Computed values

Task: estimate the PET-OMAD-S (machine-learned potential) result for Hf3 O8 Zr1 (space group P-4m2) (+1% biaxial strain in the (110) plane).
Answer: volume 11.1 Å³/atom

Task: estimate the r2SCAN meta-GGA result for Ca4Mn2Fe7O17 (space group P1).
Answer: largest spin moment on one atom 4.120 μB

Task: estimate the rSCAN result for a 2D form of Pt3 S1 Se2 Te3 (remark: doubtful).
Answer: work function 5.24 eV

Q: What does GGA-PBEsol give for a 2D form of Bi3 S2 Sb3 Se1 Te6 (remark: doubtful)?
A: The electron affinity is 4.18 eV.

Q: What does GGA-PBEsol give for C1 N1 Ti1 Zr1 (space group P4/mmm)?
A: The calculated band gap is 0.00 eV.

Task: estimate the LAK result for TaNb2C3 (space group P-3m1) (+1.6% biaxial strain in the (0001) plane).
Answer: density of states within about 0.2 eV of the Fermi level 0.332 states/eV per atom

Q: What does rev-vdW-DF2 give for Mo2 S1 Te7 W2 (space group Pm) (-1% uniaxial strain along [100])?
A: The longest distance from S to its first shell of neighbours is 2.456 Å and the mean transverse strain is 0.204 %.

Q: What does GGA-PBE give for Hf1 Nb3 Si4 (space group Pm) (-1.2% uniaxial strain along [100])?
A: The longest distance from Hf to its first shell of neighbours is 2.833 Å and the mean transverse strain is 0.353 %.

Q: What does GGA-PBEsol give for ZrNiAl-type HfRuP (-1% biaxial strain in the (11-20) plane)?
A: The strain normal to the (11-20) plane is 0.905 %.

Task: estimate the r2SCAN meta-GGA result for B2 N1 P1 (space group P3m1).
Answer: electron effective mass 0.41 m_e

Q: What does DFT-LDA give for Ge1 O8 Si2 Sn1 (space group C2) (-1.2% biaxial strain in the (100) plane)?
A: The electron effective mass is 0.52 m_e.

Task: estimate the PET-OMAD-S (machine-learned potential) result for Ag2 Cu1 Sn1 (space group P2_1/m) (+1.5% biaxial strain in the (100) plane).
Answer: volume 16.9 Å³/atom

Q: What does SevenNet-0 (machine-learned potential) give for C54 titanium disilicide (+2.25% uniaxial strain along [010], other dimensions held)?
A: The energy relative to the unstrained cell is 4.071 meV/atom and the uniaxial stress, positive in tension is 4.054 GPa.

Q: What does PBE+D3(BJ) give for TiPtTe4 (space group P2/m) (at 4 GPa)?
A: The magnetic moment is 0.03 μB/atom.

Q: What does GGA-PBEsol give for a 2D form of Se1 Te1 Ti1?
A: The electron affinity is 5.29 eV.

Task: estimate the GGA-PBEsol result for WSiC2 (space group P3m1) (remark: without LO-TO splitting).
Answer: highest zone-center phonon 828 cm-1